Computed values

| Compound | Case | Theory | Remark | Elastic stiffness C44 [GPa] | Elastic stiffness C55 [GPa] | Elastic stiffness C66 [GPa] |
|---|---|---|---|---|---|---|
| Pca2₁ ZrO2 with Gd on 12.5% and Ta on 12.5% of the cation sites | cell and ions relaxed to zero stress, single Zr24Gd4Ta4O64 SQS cell, single-domain state, 1 along the long axis, 3 along P measured from the fluorite phase | hybrid DFT (HSE06) | not checked against measurements | 80 | 59 | 106 |